Computed values

formula, system, theory, remark, result
amorphous phase of InGaZnO4, "reaction Ga-O + CH3OH → Ga-OCH3 + H-O of one molecule with one Ga-O bond, at one 1.91 Å bond between the attacked Ga (bonded to 5 O) and the leaving O (bonded to 2 Ga and 1 In, at 104° and 105° to the bond), selected for its low transition state", r²SCAN on r²SCAN+rVV10 geometries, "barely checked against measurements; a learned potential made the glass; other bonds change too; probably about 0.2 eV too low, to judge by coupled cluster on molecules; the search is unsure in glasses with a metal", ETS (vs. free gas + empty glass) 1.12 eV
amorphous phase of Si4O5N2, "reaction Si-N + H2 → Si-H + H-N of one molecule with one Si-N bond, lowest located in a site search for this bond type", r²SCAN+rVV10, "barely checked against measurements; a learned potential made the glass; probably about 0.2 eV too low, to judge by coupled cluster on molecules", ETS (vs. free gas + empty glass) 1.23 eV
amorphous phase of Al3O3N, "reaction Al-N + H2 → Al-H + H-N of one molecule with one Al-N bond, r(Al–N) = 2.04 Å, one bond selected for low ETS, attacked Al CN = 1 (O) + 3 (N), leaving N CN = 4 (Al), θ(Al–N–Al) = 107°/110°/112° to this bond", r²SCAN on r²SCAN+rVV10 geometries, "barely checked against measurements; a learned potential made the glass; other bonds change too; probably about 0.2 eV too low, to judge by coupled cluster on molecules; the search is unsure in glasses with a metal", ETS (vs. free gas + empty glass) 1.34 eV; transition-state energy above the molecule's lowest state beside the bond 0.56 eV
F-covered bixbyite In2O3(111) with 3.4 F atoms per nm², "ligand transfer F* + SiBr4 → Br* + SiFBr3, which hands Br to a top In atom (originally bonded to 3 O and 3 F), periodic surface cell, 1.78 nm² in area", r²SCAN+rVV10, this method missed its lab check on barriers; a higher saddle may lie on the way; a lower path may exist; the barrier may be largely the molecule's release from another site, apparent activation barrier relative to the separated reactants 0.15 eV; reverse activation energy from the adsorbed products 1.86 eV
amorphous phase of GeSe2, "reaction Se-Se + HCl → Se-Cl + H-Se of one molecule with one Se-Se bond, 3 typical bonds, averaged", r²SCAN+rVV10, "barely checked against measurements; a learned potential made the glass; probably about 0.2 eV too low, to judge by coupled cluster on molecules; many such bonds gave no path; at some sites the attacked bond doesn't fully break; at some sites the gap nearly closes, so one determinant may be unreliable", ETS (vs. free gas + empty glass) 1.40 eV; transition-state energy above the molecule's lowest state beside the bond 1.79 eV
amorphous Si:H at 10 at.% H concentration (cell composition H12Si108), "reaction Si-H + HBr → Si-Br + H2 of one molecule with one Si-H bond, one typical site, bond length 1.5 Å, first shell of attacked Si: H 1.50 Å, Si 2.33 Å, Si 2.35 Å, Si 2.48 Å, first shell of leaving H: 1 Si", PBE0-D3(BJ) on r²SCAN+rVV10 geometries, "barely checked against measurements; a learned potential made the glass; some cells of the glass have a lower form; probably about 0.2 eV too low, to judge by coupled cluster on molecules", ETS (vs. free gas + empty glass) 0.91 eV
hydrogenated amorphous SiCN with 21 atomic percent hydrogen (simulated as Si46N32C26H28), "reaction Si-C + H2 → Si-H + H-C of one molecule with one Si-C bond, 3 typical bonds, averaged", PBE0-D3(BJ) on r²SCAN+rVV10 geometries, "barely checked against measurements; the glass is a bond-switching model; this glass's gap and easiest reactions may be those of defects; probably about 0.2 eV too low, to judge by coupled cluster on molecules", ETS (vs. free gas + empty glass) 2.63 eV; transition-state energy above the molecule's lowest state beside the bond 2.64 eV
silicon-rich amorphous SiN:H containing 13 at.% hydrogen (modeled as Si52N56H16), "reaction Si-H + HCl → Si-Cl + H2 of one molecule with one Si-H bond, lowest located in a site search for this bond type", rev-vdW-DF2 on r²SCAN+rVV10 geometries, "barely checked against measurements; the glass is a bond-switching model; probably about 0.2 eV too low, to judge by coupled cluster on molecules; the molecule may have easier ways to react", ETS (vs. free gas + empty glass) 0.07 eV
a-SiC:H with 42 at.% H (modeled as Si40C44H60), "reaction Si-H + H2S → Si-SH + H2 of one molecule with one Si-H bond, at one 1.5 Å Si–H bond selected for a low transition-state energy, attacked Si coordinated by 1 H and 3 C, leaving H by 1 Si", r²SCAN on r²SCAN+rVV10 geometries, "barely checked against measurements; the glass is a bond-switching model; probably about 0.2 eV too low, to judge by coupled cluster on molecules", ETS (vs. free gas + empty glass) 1.84 eV; transition-state energy above the molecule's lowest state beside the bond 1.54 eV
amorphous La2O3, "reaction La-O + NH3 → La-NH2 + H-O of one molecule with one La-O bond, at one 2.46 Å bond picked as typical, with the attacked La bonded to 7 O, and the leaving O to 4 La at angles of 104°, 106° and 135° to the bond", rev-vdW-DF2 on r²SCAN+rVV10 geometries, "barely checked against measurements; a learned potential made the glass; other bonds change too; probably about 0.2 eV too low, to judge by coupled cluster on molecules; the search is unsure in glasses with a metal; the attacked bond doesn't fully break; includes a lasting rearrangement of the glass", ETS (vs. free gas + empty glass) 0.87 eV
amorphous SiO2 with one OH group to six Si (modelled as Si36O75H6), "reaction Si-O + HBr → Si-Br + H-O of one molecule with one Si-O bond, at one 1.61 Å bond picked for a low product, with the attacked Si bonded to 4 O, and the leaving O to 2 Si at an angle of 141° to the bond", rev-vdW-DF2 on r²SCAN+rVV10 geometries, "barely checked against measurements; the glass is a bond-switching model; probably about 0.2 eV too low, to judge by coupled cluster on molecules", ETS (vs. free gas + empty glass) 1.07 eV; transition-state energy above the molecule's lowest state beside the bond 1.11 eV
amorphous GeS2, "reaction Ge-S + HBr → Ge-Br + H-S of one molecule with one Ge-S bond, lowest found in a search over such bonds", rev-vdW-DF2 on r²SCAN+rVV10 geometries, "barely checked against measurements; a learned potential made the glass; probably about 0.2 eV too low, to judge by coupled cluster on molecules; the molecule may have easier ways to react", ETS (vs. free gas + empty glass) -0.16 eV